Task: estimate the rev-vdW-DF2 result for Al(CH3)Cl on the (0001) surface of cobalt (remark: this method missed its lab check; some starts fell apart, so it may be short-lived).
Answer: formation energy (reference phases: Al(s), CH4(g), HCl(g), H2(g)) -1.89 eV

Task: estimate the PBEsol ΔSCF on r2SCAN+rVV10 geometries result for a surface Hf atom (bonded to 5 F and O, and to O of the adsorbate; 0.8 Å below the adsorbate-free surface's top heavy atom) beside intact adsorbed acetylacetone (enol) on fluorinated monoclinic HfO2(-111) surface (18.3 F/nm²) (θ = 0.76 nm⁻²) (remark: its lab check passed, but had no case like this; the surface is metastable, as it has a lower form; a bond of the surface opens; less sure for a transition metal in a compound).
Answer: ΔBE(Hf 4f7/2) vs. the substrate peak 1.76 eV

Task: estimate the r2SCAN+rVV10 result for α-PbO2-type TiO2 with 2 W for Ti and 1 Ti vacancy in 8 formula units (lowest-energy config. found, stress σ = 0, s.g. P1) (remark: not checked against measurements; the α-PbO2-type cell's phonons weren't tested).
Answer: shortest cell length 4.565 angstrom, median of the lattice constants a, b and c 4.917 angstrom, longest unit-cell edge 5.602 angstrom, cell volume per formula unit 31.42 Å^3 and maximum atomic displacement from ideal positions 0.22 angstrom

Task: estimate the r2SCAN+rVV10 result for the band of the up-and-down vibration of H bonded to three Mo (mixed with the in-plane vibration of H bonded to three Mo; one mode per cell) at the reacting site before the step Cl* + H* → HCl (earlier: HCl dissociates at a bond to H) on bare Mo(110) (1.1 nm² cell) (remark: not checked against measurements).
Answer: IR intensity per cell from the dynamic dipole normal to the surface 0.2 km/mol